- monoclinic HfO2 (space group P21/c), Sn on Hf's site next to interstitial Cu, charge +2, spin 1/2, about C1 symmetry: DD-PBE0 on HSE06 geometries total net spin on copper atoms 0.63 electrons, total net spin on hafnium atoms 0.00 electrons, total net spin on oxygen atoms 0.38 electrons, total net spin on tin atoms 0.00 electrons